- triclinic AgScCr2O8·2H2O [P-1], (010) surface plane, H-terminated, with a half layer of O2H2 and O beneath, from the bulk band edges: r²SCAN EA 4.57 eV
- tetragonal Bi2Cu2O2TeS [P4mm], (102) surface plane, O-terminated, with Cu and Te beneath, from the bulk band edges: HSE EA 4.08 eV
- barytocalcite Ba0.5Ca0.5CO3, (100) surface plane, terminated by 3 O, with Ca beneath, from the bulk band edges: HSE EA 0.13 eV
- MgCdSe2 [P-4m2], (100) surface, ending in MgSe over CdSe, from the bulk band edges: r²SCAN+rVV10 EA 4.08 eV